DFT results

r2SCAN+rVV10 run on substrate-free Hf0.5Zr0.5O2 film with a thickness of 5 cation layers, cut parallel to the (111) plane of the polar Pca21 crystal, P along c, Hf and Zr ordered on alternate planes, Cl substituted for 1 O per 45 Å² on each face, 2 Cl per O removed (remark: not checked against measurements; it may have no barrier to the lower form; only metastable) finished: mean bond length of Cl bound to 1 cation (at the polarization's negative face) = 2.38 Å, mean Bader charge of Cl bound to 1 cation (at the polarization's negative face) = -0.63 e, mean M–(μ_3-Cl) bond distance on the face with negative bound charge = 2.80 Å, average Bader charge of 3-fold cation-coordinated chlorine at the negatively polarized surface = -0.69 e, mean M–(μ_3-O) bond distance on the face with negative bound charge = 2.15 Å, average Bader charge of 3-fold cation-coordinated oxygen at the negatively polarized surface = -1.32 e